Simulation summary

Compound	Space group	Case	Functional	Remark	Result
a-In–Ga–Zn–O with cation ratio In:Ga:Zn = 1:1:2	-	O atom (bonded to 1 Ga and 2 Zn; 3.68 Å from the defect) at an O vacancy with one H 3.1 Å away (charge -1; as H on metal; the missing O was bonded to 2 Ga and 1 Zn; the metals nearest to the vacant site are In at 1.8 Å, Zn at 2.1 Å, Ga at 2.7 Å, In at 3.0 Å and Ga at 3.1 Å)	HSE06 on r²SCAN geometries	such values missed their lab check; a learned potential made the glass; it may ionize in a larger cell; metals trap two of the electrons, and in HSE06 such forms are almost never as stable as charge +1	C_Q(¹⁷O) 6.12 MHz
amorphous Ga-Zn-O with Ga:Zn = 2:1	-	O atom (neighbours Ga at 1.83 Å (which has 4 O), Ga at 1.89 Å (5 O), Zn at 1.94 Å (4 O)), defect-free, quenched sample 6, 1 eV broadening, energy scale calibrated to ZnO's measured peak	r²SCAN with half a core hole	such values missed their lab check; a learned potential made the glass	leading-edge position of the O K-edge XAS at σ_abs = 0.25 Mb 532.89 eV; O K-edge absorption centroid position in the 528–548 eV window 539.21 eV; X-ray absorption peak energy E_p (O K edge, 1st of 4 peaks) 534.9 eV; O K-edge XAS peak position (peak 2 of 4) 536.4 eV; energy position of peak 3 of 4 in the O K-edge absorption spectrum 538.4 eV; location of the 4th of 4 maxima in the O K-edge absorption cross-section 544.4 eV
dimolybdenum nitride	I4₁/amd	Mg interstitial	RPBE on r²SCAN geometries	not checked against measurements; the host's order may not be its lowest; the perfect host can distort, which makes this less sure	Mg defect formation energy (reference: elemental bulk Mg) 5.43 eV
iron	Im3̄m	one boron atom captured by a single vacancy, ferromagnetic	r²SCAN on rescaled RPBE geometries	not checked against measurements; this functional tends to overestimate metals' moments	log10 of the vacancy concentration per host atom required to trap 50% of the B at 100 °C -29.1; log10 of the vacancy concentration per host atom required to trap 50% of the B at 400 °C -16.5; log10 of the vacancy concentration per host atom required to trap 50% of the B at 800 °C -10.8
silica	P4₁2₁2	α-cristobalite structure, in tension along [100], other stresses relaxed	r²SCAN	not checked against measurements	engineering tensile strain at peak stress 37.1 %
bare Ti(0001) surface	-	C atom (in C6H12NSi2; bonded to H and Si, and to 3 Ti of the surface; one of 3 alike) of reacted SiMe3(NHSiMe3) (split into C6H12NSi2 (on Ti) and 7 × H (on Ti)), coverage 0.84 per nm²	RPBE ΔSCF on r²SCAN+rVV10 geometries	not checked against measurements; other products may be lower	core-level C 1s binding-energy shift (relative to C bonded to 3 H and Si in gaseous SiMe3(NHSiMe3), after adding the adsorbate-free surface's work function) -2.86 eV
rutile TiO2	P42/mnm	Tc on Ti's site, charge -2, spin 3/2, about Cs symmetry, nucleus: O with 2 Ti at 1.86 to 1.95 Å and 1 Tc at 2.06 Å, 2.06 Å from the atom with the most spin, mean of 2 alike	HSE06	this charge is never the stable one	smallest-magnitude principal value of the ¹⁷O hyperfine tensor 0.34 MHz; ¹⁷O HFC principal value A_ii (second largest in magnitude) 1.52 MHz; largest-magnitude principal value of the ¹⁷O hyperfine tensor -4.14 MHz; A_iso^core(¹⁷O) 1.07 MHz
3C-silicon carbide	-	substitutional Y impurity at the Si site, neutral, 1 unpaired electron, 1e20 defects/cm³, 300 K, relaxation-time approximation	HSE06 (partly with r²SCAN force constants) + T-matrix and Boltzmann transport	the same calculation in r2SCAN missed its lab check; leaves out scattering by the defect's spin or reorientation; may not be converged in the phonon mesh; from a small supercell, whose images affect the defect strongly	phonon frequency at 50% cumulative lattice thermal conductivity 2.6 THz; MFP below which phonons contribute 50% of the lattice thermal conductivity 550 nm
biaxially strained (−1.5%) clean Si(001)-(2×1)	-	neutral S atom on Si's site, 2.29 nm² cell	rev-vdW-DF2//r²SCAN+rVV10	r2SCAN+rVV10 missed its lab check; includes a rearrangement of the surface; its electronic state is in doubt; may include the trapping of the dopant's carrier	ΔE_seg (L9 → L4, sub-dimer-row site), <0 favourable -1.37 eV
NH₂ adsorbed on the N-precovered (7.2 nm⁻²), Si-terminated (112) surface of tetragonal WSi₂	-	1.24 nm² cell	rev-vdW-DF2	the surface itself rearranges	sum of net atomic Bader charges over the adsorbate -0.75 e; work function change upon adsorption, ΔΦ -0.21 eV; wavenumber of the stiffest harmonic adsorbate mode 3553 1/cm
nickel monosilicide	Pnma	La diffusion via vacancies, on Si's site, paired with a vacancy of Si, axes b < a < c, rich limits set by the pure elements or spontaneous vacancies, ignoring other compounds	r²SCAN	this method missed its lab check; may not be converged with the cell's size; an upper bound; diffusion in real samples may be far faster	Ni-rich activation energy for diffusion via equilibrium vacancies 0.20 eV; Si-rich activation energy for diffusion via equilibrium vacancies 1.14 eV
SiH₄* on F-precovered Mo(321), 10.8 F nm⁻²	-	1.11 nm² cell	optB88-vdW//rev-vdW-DF2	a rough estimate, and no saddle; the path's top lies elsewhere	penetration barrier through the adlayer, relative to the gas-phase molecule 0.36 eV